transition-state theory on r²SCAN+rVV10 run on pristine Al(111) surface, reaction SiH2Cl2 → SiH2Cl* + Cl* (dissociative adsorption), 1.10 nm² slab cell (remark: this method missed its lab check on barriers; a higher saddle may lie on the way; a lower path may exist) finished: log10 of the rate of crossing the barrier in s⁻¹ (from the gas at 1 Torr, per free site, 100 °C) = -3.3, log10 of the rate of crossing the barrier in s⁻¹ (from the gas at 1 Torr, per free site, 200 °C) = -2.3, log10 of the rate of crossing the barrier in s⁻¹ (from the gas at 1 Torr, per free site, 300 °C) = -1.5, log10 of the rate of crossing the barrier in s⁻¹ (from the gas at 1 Torr, per free site, 400 °C) = -1.0, log10 of the rate constant of crossing the barrier in s⁻¹ (from the adsorbed state, 100 °C) = -1.4, log10 of the rate constant of crossing the barrier in s⁻¹ (from the adsorbed state, 200 °C) = 1.6
HSE run on AlN, defect pair of a Sc-on-Al substitution and a missing N atom, charge -2, spin 1/2, about C1 symmetry, nucleus: Al with 3 N at 1.93 to 1.96 Å, 2.77 Å from the atom with the most spin (remark: the isotropic part lacks core polarization) finished: principal ²⁷Al hyperfine value (smallest in size) = -12.4 MHz, principal ²⁷Al hyperfine value (middle in size) = -26.7 MHz, principal ²⁷Al hyperfine value (largest in size) = -32.4 MHz
transition-state theory on rev-vdW-DF2//r²SCAN+rVV10 run on F/Ge(110) at a coverage of one F on every top-layer Ge atom, etch step (*Ge)(*GeF)2GeF + HCl(g) → (*Ge)(*GeF)GeClF + *GeHF (HCl breaking the Ge-Ge chain bond), periodic slab with a lateral area of 1.36 nm² (remark: r2SCAN+rVV10 missed its lab check on barriers) finished: log10 of the rate of crossing the barrier in s⁻¹ (from the gas at 1 Torr, per free site, 25 °C) = -18.6, log10 of the rate of crossing the barrier in s⁻¹ (from the gas at 1 Torr, per free site, 250 °C) = -9.5, log10 of the rate of crossing the barrier in s⁻¹ (from the gas at 1 Torr, per free site, 600 °C) = -4.5, log10 of the rate constant of crossing the barrier in s⁻¹ (from the adsorbed state, 25 °C) = -13.2, log10 of the rate constant of crossing the barrier in s⁻¹ (from the adsorbed state, 250 °C) = -2.4, log10 of the rate constant of crossing the barrier in s⁻¹ (from the adsorbed state, 600 °C) = 3.4
HSE run on H interstitial at SiO2/polar Al0.25Ga0.75N interfaces, 4.8 Å inside Al0.25Ga0.75N from interface 2, where its N face (000-1) meets SiO2, charge +1 geometry bonded to 1 N, charge -1 geometry bonded to 3 Al (remark: one site in one model; a metastable level; this method missed its lab check; includes rebonding) finished: vertical level above valence band of Al0.25Ga0.75N (charge 0 to -1) = 3.02 eV, relaxation energy after the vertical transition (charge 0 to -1) = 1.32 eV, vertical level above valence band of Al0.25Ga0.75N (charge -1 to 0) = 0.64 eV, relaxation energy after the vertical transition (charge -1 to 0) = 1.05 eV, mass-weighted displacement ΔQ between the charge states (0/-1) = 2.7 amu^½ Å
optB88-vdW//rev-vdW-DF2 run on the reaction Cu(hfac)(vtms)* → Cu(vtms)* + hfac* on Al/Cu-terminated θ-CuAl2(101), hfac: hexafluoroacetylacetonate, vtms: vinyltrimethylsilane, SiC5H12 (remark: this method puts whole depositions too far uphill; the surface itself rearranges) finished: reaction energy (each species adsorbed separately) = -0.77 eV
r²SCAN run on a Si vacancy near the interface of nitrided SiO2 on the polar faces of 4H-SiC, 6.4 Å into the 4H-SiC from interface 2, the C face, (000-1), of 4H-SiC against nitrided SiO2, at a site bonded to 4 C (remark: one site in one model; shallow levels aren't counted; the defect moves or rebonds away from this site) finished: stable charge with the Fermi level at the VBM of 4H-SiC = 2 e, stable charge with the Fermi level at the CBM of 4H-SiC = -3 e
r²SCAN+rVV10//rev-vdW-DF2 run on bond-breaking step IrF6* → IrF5* + F* on silicon-precovered iridium (211), 3.7 Si nm⁻², simulation cell of 1.09 nm² in the surface plane (remark: the same calculation in rev-vdW-DF2 missed its lab check on clean surfaces' barriers; further bonds break past the saddle) finished: energy of the transition state relative to the gas-phase reactant = -4.75 eV
LAK on r²SCAN geometries run on amorphous In-Ga oxide (In:Ga = 1:1), In atom (neighbours O at 2.11, 2.14, 2.19, 2.24, 2.27 and 2.40 Å; nearest metal Ga at 2.93 Å; 4.45 Å from the defect) at an O vacancy holding one H (charge 0; as H on metal; the missing O was bonded to 1 In and 2 Ga; nearest metals In at 2.1 Å, Ga at 2.1 Å, Ga at 2.2 Å, Ga at 3.1 Å and In at 3.4 Å) (remark: not checked against measurements; a learned potential made the glass; the isotropic part lacks core polarization; this form is never the stable one in HSE06) finished: isotropic ¹¹⁵In hyperfine coupling = 68.9 MHz, principal ¹¹⁵In hyperfine value (smallest in size) = 66.5 MHz, principal ¹¹⁵In hyperfine value (middle in size) = 66.7 MHz, principal ¹¹⁵In hyperfine value (largest in size) = 73.4 MHz
PBEsol on r²SCAN+rVV10 geometries run on a shorted capacitor of polar (Pca21) ZrO2 (111) between Ru(0001) electrodes, 6 cation planes thick, hcp Ru strained to fit the film, abrupt single-domain model, polarization counted from cubic fluorite, with 1 O removed for each outermost cation at its top interface, at the top electrode (remark: the same calculation in r2SCAN+rVV10 missed its lab check; includes any change in the interface's bonding) finished: change in the electron barrier on polarization switching (pointing away from the electrode minus toward it) = 0.18 eV
rev-vdW-DF2 run on clean rutile SnO2(110) slab, ordered monolayer of the phosphonic acid C8H19O3P (R-PO(OH)2 → RPO3H* + H*, R = octyl, H* on a surface anion), areal density 2.33 nm⁻², 1-molecule supercell (remark: this kind of calculation missed its lab check; sensitive to the slab's thickness; protons moved, so the layer isn't quite the equation's product) finished: monolayer thickness (from the uncoated surface's top atom to the molecules', not counting H) = 6.1 Å
r²SCAN run on Ru [P6_3/mmc], substitutional Al-S pair (both on Ru sites), 3.63 Å pair in a 96-site cell, parent sites 3.79 Å apart, 2 host atoms common to both first shells finished: change in the relaxation volume on pairing = 0.2 Å³, largest displacement of a host atom = 0.06 Å, Bader charge of Al = 1.99 e, shortest Al-Ru distance = 2.65 Å, displacement of Al off the lattice site = 0.02 Å, Bader charge of S = -0.53 e
r²SCAN+rVV10//rev-vdW-DF2 run on (0001) facet of Ti5Si3, Si/Ti-terminated, with adsorbed SiCl, simulation cell of 1.44 nm² in the surface plane (remark: not checked against measurements; at best metastable in rev-vdW-DF2; run without spin, with rev-vdW-DF2's change with spin added) finished: mean formation energy per adsorbate (6.9 per nm², against SiH4(g), HCl(g) and H2(g)) = -1.46 eV, mean formation energy per adsorbate (9.0 per nm², against SiH4(g), HCl(g) and H2(g)) = -1.33 eV
HSE06 on r²SCAN geometries run on amorphous gallium-zinc oxide (1:2 Ga:Zn), Zn atom (bonded to 5 O at 1.95 to 2.26 Å), quenched, defect-free, sample ID 4 (remark: such values missed their lab check; a learned potential made the glass) finished: quadrupole coupling C_Q of ⁶⁷Zn = 22.0 MHz
RPBE//rev-vdW-DF2 run on the reaction W(CO)6(g) + 6 HCOOH(g) → W(s) + 6 CO2(g) + 6 CO(g) + 6 H2(g) (remark: this method missed its lab check, putting depositions too far uphill) finished: electronic reaction energy = 3.71 eV, reaction free energy with each gas at 1 bar (200 °C) = -4.34 eV, reaction free energy with each gas at 1 bar (300 °C) = -5.71 eV, reaction free energy with each gas at 1 bar (400 °C) = -7.08 eV
r²SCAN+rVV10//rev-vdW-DF2 run on Hf(NH3)Br(ads) → HfBr(ads) + NH3(ads) on mixed-terminated (Hf/N) HfN(100) (remark: this method puts whole depositions too far uphill) finished: reaction energy (each species adsorbed separately) = 0.09 eV
HSE run on ordered GeSe0.75S0.25 [P-1], Ta-on-Ge substitution, ordered alloy, Wyckoff site 2i with 1 S and 2 Se neighbors at an average distance of 2.53 Å, chemical potentials of the pure elements (remark: a hybrid suits this metal reservoir poorly; not checked against measurements) finished: formation energy with Fermi level at valence band top (charge -1) = 1.73 eV, formation energy with Fermi level at valence band top (charge -2) = 3.13 eV
HSE06 on r²SCAN geometries run on amorphous multicomponent oxide with In, Ga and Zn cations in a mole ratio of 5:1:3, O atom (bonded to 1 In, 1 Ga and 1 Zn at 1.83 to 2.08 Å), quenched, defect-free, sample ID 6 (remark: such values missed their lab check; a learned potential made the glass) finished: quadrupole coupling C_Q of ¹⁷O = 3.99 MHz
HSE run on monoclinic HfO2 [P21/c], Al on Hf's site next to In on Hf's site, charge -1, spin 1/2, about C1 symmetry, nucleus: In with 6 O at 2.09 to 2.37 Å, part of the defect, 2.66 Å from the atom with the most spin (remark: this charge is never the stable one; the isotropic part lacks core polarization) finished: isotropic ¹¹⁵In hyperfine coupling a = -49.3 MHz, axial ¹¹⁵In hyperfine coupling b (A∥ = a + 2b) = 3.58 MHz
r²SCAN run on bixbyite Dy2O3, Rh-on-Dy substitution, substitutional site 8a, coordination number 6 with O ligands, mean bond length at the site 2.28 Å finished: distance from the Rh atom to its nearest neighbour, O (charge +3) = 1.98 Å, displacement of the Rh atom from the lattice site (charge +3) = 0.00 Å, distance from the Rh atom to its nearest neighbour, O (charge -3) = 2.04 Å, displacement of the Rh atom from the lattice site (charge -3) = 1.26 Å, distance from the Rh atom to its nearest neighbour, O (charge -4) = 2.08 Å, displacement of the Rh atom from the lattice site (charge -4) = 1.37 Å
r²SCAN+rVV10 run on a shorted capacitor of polar (Pca21) HfO2 (001) between RhAl(110) electrodes, 8 cation planes thick, CsCl-type RhAl strained to fit the film, abrupt single-domain model, polarization counted from cubic fluorite, polarized from bottom to top, with one O moved from the film's outermost layer into the electrode at the top interface, one per 79 Å², neutral cell (remark: not checked against measurements; an electrode reconstructed) finished: distance from the moved O to the nearest Al (after relaxation) = 1.78 Å
PBEsol on HSE06 geometries run on β-Si3N4 [P6_3/m], Bi-on-Si substitution, charge -2, spin 1/2, about Cs symmetry, nucleus: Si with 4 N at 1.67 to 1.77 Å, 2.92 Å from the atom with the most spin, mean of 2 alike (remark: the isotropic part lacks core polarization) finished: isotropic ²⁹Si hyperfine coupling a = -12.6 MHz, axial ²⁹Si hyperfine coupling b (A∥ = a + 2b) = -0.93 MHz
HSE06 on r²SCAN+rVV10 geometries run on t-phase (P42/nmc) ZrO2 with an uncompensated O-vacancy concentration of 3.12% of O sites, epitaxially constrained to the polar phase's -2% biaxially strained (111) plane, in its own most stable orientation, Zr32O62 cell (remark: not checked against measurements) finished: highest filled level relative to the polar Pca21 film's (aligned at the anions) = 0.55 eV, lowest empty level relative to the polar Pca21 film's (aligned at the anions) = 0.14 eV
transition-state theory on r²SCAN+rVV10 run on organosilicate glass (SiCOH) with 25% of its bridges as Si-CH2-Si (Si32C16O48H32 model), reaction Si-O + H2S → Si-SH + H-O of one molecule with one Si-O bond, for one 1.64 Å Si–O bond selected for low transition-state energy, attacked Si coordinated by 3 O and 1 C, leaving O by 2 Si, Si–O–Si angle 135° (remark: not checked against measurements; the glass is a bond-switching model; rough, as the saddle's unstable mode wasn't resolved; no tunnelling or back reaction) finished: log10 of the prefactor in s⁻¹ (including the zero-point term, 25 °C) = 11.1, log10 of the rate constant in s⁻¹ (once the molecule is beside the bond, 400 °C) = -0.7, log10 of the rate per bond in s⁻¹ (in equilibrium with the gas at 1 bar, 400 °C) = -6.9, log10 of the prefactor in s⁻¹ (including the zero-point term, 400 °C) = 11.2, log10 of the rate constant in s⁻¹ (once the molecule is beside the bond, 900 °C) = 4.4, log10 of the rate per bond in s⁻¹ (in equilibrium with the gas at 1 bar, 900 °C) = -1.8
GGA-PBEsol run on zircon-type ZrSiO4, Ge_{i} migration, path: the lowest for long-range travel along one line, charge 0 (remark: a rival form or path lies close; not checked against measurements) finished: lowest principal value of the saddle's elastic dipole less the ground state's orientation average (positive if it expands the crystal) = -4.3 eV, middle principal value of the saddle's elastic dipole less the ground state's orientation average (positive if it expands the crystal) = 2.8 eV, highest principal value of the saddle's elastic dipole less the ground state's orientation average (positive if it expands the crystal) = 4.2 eV